Formula	Space group	Case	Functional	Largest long-lived local moment of the paramagnet along a single axis from dynamical mean-field theory [μ_B]	Largest single-axis instantaneous local moment from dynamical mean-field theory [μ_B]
black dioptase (copper metasilicate)	#148	double counting: following, bands: r2scan, kelvin: 600	r2SCAN+DMFT at 600 K, paramagnetic	0.85	0.93